Calculated properties

Task: estimate the r2SCAN+D3(BJ)-ATM result for OsK2O2Br3Cl (space group Fmm2, No. 42) (remark: doubtful: the cell and its end members may not have kept one structure).
Answer: energy of mixing ΔE_mix (reference states: K2OsO2Cl4 and K2OsO2Br4, both in space group I4/mmm) 3.084 meV per atom

Task: estimate the MACE-MPA-0+D3(BJ) (machine-learned potential) result for K2OsO2Br2Cl2 (space group Fmmm) (remark: doubtful: the cell and its end members may not have kept one structure).
Answer: energy of mixing ΔE_mix (reference states: K2OsO2Cl4 and K2OsO2Br4, both in space group I4/mmm) -2.084 meV per atom